Simulation summary

gaseous Al(SiH3)Cl2⁻, doublet, anion of: dichloro(silyl)aluminium | ωB97X-D3(BJ) | Al-Si internuclear distance 2.464 Å | centre-to-ligand Al–Cl distance 2.204 Å | bond angle ∠(Cl–Al–Cl) 107 deg | Cl–Al–Si angle 108 deg
gas-phase silylation reaction AlH(CH3)2 + Si2H6 → AlH(SiH3)(CH3) + SiH3CH3 | ωB97X-D3(BJ) | Al-Si distance (new bond, first product) 2.44 Å | first-product Mayer bond order for the newly created Al–Si bond 0.92 | q_Hirshfeld(Al) in product 1 0.47 e | interatomic distance R(Si-C) of the newly created bond in the second product 1.87 Å | Mayer bond order of the second product's new silicon–carbon bond 1.10 | Hirshfeld partial charge q(Si) in the second product 0.31 e
gas-phase silylation reaction AlH(CH3)2 + SiHCl3 → Al(SiCl3)(CH3)2 + H2 | ωB97X-D3(BJ) | Al-Si distance (new bond, first product) 2.44 Å | first-product Mayer bond order for the newly created Al–Si bond 0.79 | q_Hirshfeld(Al) in product 1 0.52 e | new H-H bond length (product 2) 0.76 Å | MBO(H–H) for the new bond in product 2 1.00
gas-phase silylation Al(CH3CH(CH3)O)(CH3)2 + Si2H6 → Al(CH3CH(CH3)O)(SiH3)(CH3) + SiH3CH3 | ωB97X-D3(BJ) | Al-Si distance (new bond, first product) 2.44 Å | first-product Mayer bond order for the newly created Al–Si bond 0.92 | q_Hirshfeld(Al) in product 1 0.52 e | interatomic distance R(Si-C) of the newly created bond in the second product 1.87 Å | Mayer bond order of the second product's new silicon–carbon bond 1.10 | Hirshfeld partial charge q(Si) in the second product 0.31 e
gaseous Al(SiH3)3 | PBE0-D3(BJ) | interatomic distance between the central aluminum atom and the silicon atom of the ligand 2.457 Å | intrinsic atomic orbital charge on the central Al 0.34 e | atoms-in-molecules (AIM) charge of the central Al atom 1.88 e
gas-phase silylation reaction AlH(CH3)2 + Si2Cl6 → AlH(SiCl3)(CH3) + SiCl3CH3 | ωB97X-D3(BJ) | Al-Si distance (new bond, first product) 2.44 Å | first-product Mayer bond order for the newly created Al–Si bond 0.82 | q_Hirshfeld(Al) in product 1 0.49 e | interatomic distance R(Si-C) of the newly created bond in the second product 1.84 Å | Mayer bond order of the second product's new silicon–carbon bond 1.18 | Hirshfeld partial charge q(Si) in the second product 0.36 e
gaseous Al(SiH3)Cl, name: chloro(silyl)aluminium | ωB97X-D3(BJ) | Al-Si internuclear distance 2.468 Å | Al-Cl internuclear distance 2.117 Å | Cl–Al–Si angle 113 deg
gas-phase silylation reaction Al(CH3)3 + Si2H6 → Al(SiH3)(CH3)2 + SiH3CH3 | ωB97X-D3(BJ) | Al-Si distance (new bond, first product) 2.45 Å | first-product Mayer bond order for the newly created Al–Si bond 0.90 | q_Hirshfeld(Al) in product 1 0.51 e | interatomic distance R(Si-C) of the newly created bond in the second product 1.87 Å | Mayer bond order of the second product's new silicon–carbon bond 1.10 | Hirshfeld partial charge q(Si) in the second product 0.31 e
the gas-phase silylation Al(CH3)2Cl + SiH4 → Al(SiH3)(CH3)2 + HCl | ωB97X-D3(BJ) | Al-Si distance (new bond, first product) 2.45 Å | first-product Mayer bond order for the newly created Al–Si bond 0.90 | q_Hirshfeld(Al) in product 1 0.51 e | interatomic distance R(H-Cl) of the newly created bond in the second product 1.28 Å | Mayer bond order of the second product's new hydrogen–chlorine bond 0.99